Simulation summary

r2SCAN on r2SCAN+rVV10 geometries run on amorphous HfO2 with 6.7 OH groups/nm², Ru atom (in a molecule with no bond to the surface; bonded to 10 C) of intact adsorbed Ru(EtCp)2, coverage 0.84 × 10¹⁴ cm⁻² (remark: one small patch, and a learned potential made the glass) finished: Bader atomic charge q(Ru) in the electronic ground state = 0.56 e, Q_Bader of Ru (final state, incl. core-hole charge) = 0.35 e, number of electrons gained by the adsorbate on core-hole formation from Bader analysis, which overestimates the charge transfer = 0.08
r2SCAN on r2SCAN+rVV10 geometries run on Ru(0001) with a quarter monolayer of atomic oxygen adsorbed at hcp hollows in a (2×2) arrangement, surface Ru atom (bonded to 9 Ru, and to I of the adsorbate; 1.2 Å below the adsorbate-free surface's top heavy atom; one of 3 alike) beside intact adsorbed SiI4, coverage 0.99 × 10¹⁴ cm⁻² (remark: at best metastable, as a reacted form is lower) finished: Bader atomic charge q(Ru) in the electronic ground state = 0.00 e, Q_Bader of Ru (final state, incl. core-hole charge) = -0.28 e